Compound  Space group  Case  Functional  V/N [Å³/atom]
NaGeCl3  R3c  +1.5% biaxial strain in the (0001) plane  GAM  31